First-principles data

crystal  space group  functional  result
C10H10CoF6O5  P-1  r2SCAN+rVV10  average Bader charge of Co 1.48 e; average Bader charge of H 0.17 e; average Bader charge of C 0.70 e; average Bader charge of O -1.22 e; average Bader charge of F -0.68 e
Li2MgNpSe4  P2/m  r²SCAN  average Bader charge of Li 0.91 e; average Bader charge of Mg 1.69 e; average Bader charge of Np 1.91 e; average Bader charge of Se -1.35 e
La2NiPt3Sb4  P-4m2  r²SCAN  average Bader charge of La 1.63 e; average Bader charge of Ni -0.28 e; average Bader charge of Pt -1.21 e; average Bader charge of Sb 0.16 e
Ra2Cu2PaSe5  C2/m  r2SCAN+rVV10  average Bader charge of Ra 1.48 e; average Bader charge of Cu 0.34 e; average Bader charge of Pa 2.01 e; average Bader charge of Se -1.13 e
TiNb4Sn  Cmmm  r²SCAN  average Bader charge of Ti 0.94 e; average Bader charge of Nb 0.05 e; average Bader charge of Sn -1.13 e
Y3CuGa3Si2  P-62m  r²SCAN  average Bader charge of Y 1.58 e; average Bader charge of Cu -0.67 e; average Bader charge of Ga -0.36 e; average Bader charge of Si -1.49 e
C2H8INS  P21/c  r2SCAN+rVV10  average Bader charge of C 0.10 e; average Bader charge of H 0.21 e; average Bader charge of N -1.13 e; average Bader charge of S -0.06 e; average Bader charge of I -0.69 e
Na2In2SnSe6  C2/m  r2SCAN+rVV10  average Bader charge of Na 0.86 e; average Bader charge of In 1.26 e; average Bader charge of Sn 1.42 e; average Bader charge of Se -0.94 e